When Ba1 H1 I1 S1 (P63mc) is calculated with r2SCAN+rVV10, the shear modulus is 7 GPa and the Young's modulus is 19 GPa.

We ran HSE06 on F1 Li2 N2 Ta1 (Pmmn) and found that its theoretical band gap is 2.66 eV.

We ran r²SCAN on Co3 Ga1 Zr3 (Cmcm) and found that its volume is 15.8 Å³ per atom.

We ran r²SCAN on PuFeAl (P-62m) (remark: the magnetic order is undecided) and found that its largest atomic moment is 4.91 μB, its magnetisation is 0.70 T and its size of the spin polarisation at Fermi level is 51 %.